Computed values

compound	space group	method	elastic shear modulus [GPa]	modulus of elasticity [GPa]
tetragonal Mg4MnPd15	P4/mmm	DFT-r2SCAN	45	123
monoclinic HfO9V3	Cc	r2SCAN+U	25	62
tetragonal Ir2SmTi2	I4/mmm	DFT-r2SCAN	34	95
TiSn2O6	P-421m	DFT-r2SCAN	103	266
trigonal Hf2CH2	P-3m1	DFT-r2SCAN	129	317
orthorhombic Ca2Cu2Sr	Cmc21	DFT-r2SCAN	13	33
hexagonal InN3Sc4	P63/mmc	DFT-r2SCAN	105	253
orthorhombic Al6Fe	Cmcm	DFT-r2SCAN	67	169
rhombohedral Hf12N7Zr	R-3	DFT-r2SCAN	74	195
monoclinic AgTa2Te4	Pm	r2SCAN+rVV10	26	69
Ra3Bi2O8	R-3m	DFT-r2SCAN	24	63
Zn2GeSiN4	Pmn21	DFT-r2SCAN	111	282
tetragonal CoMo4Ta5	P4/mmm	DFT-PBEsol	83	224
monoclinic Li2NiO4Sn	P2/m	r2SCAN+U	66	167
tetragonal InLa2O2	I4/mmm	r2SCAN+rVV10	33	83
monoclinic Cd2P3SbSn2	C2	DFT-r2SCAN	28	72
orthorhombic KNbO9Ti3	Pmn21	DFT-r2SCAN	49	132
LiSnSbSe3	P21/c	r2SCAN+rVV10	18	44
orthorhombic AgGd2Si3	Imm2	r2SCAN+rVV10	57	145
monoclinic As2Ca2Cd	Cm	DFT-r2SCAN	33	81
orthorhombic AuLaS2	Pnnm	DFT-r2SCAN	18	49
PtTe2	P-3m1	DFT-r2SCAN	26	64
monoclinic H2MgO6Se2	P21/c	r2SCAN+rVV10	28	70
rhombohedral Ba2BiIrO6	R-3	DFT-r2SCAN	42	115